Se in place of As at the interface of Ag(110) on GaAs(110), 2.2×10¹⁴ per cm² by r2SCAN (remark: the reference site may not be converged; a lone dopant may differ; an idealized interface; this method failed its lab check on Si and Ge) -> interface segregation energy with respect to a bulk-like site in GaAs -1.17 eV
Pt2Si on Si(111), with segregated S by r2SCAN with HSE06 band edges (remark: this method failed its lab check) -> n-type Schottky barrier 0.55 eV, p-type Schottky barrier 0.57 eV